DFT results

Crystal & Space group & Method & Remark & Alloy formation energy referenced to the P63/mmc phases of germanium and carbon [meV atom⁻¹] \\
\hline
Ge3C5 & Cm, no. 8 & RPA@r2SCAN & doubtful: the cell and its end members may not have kept one structure & 616.6 \\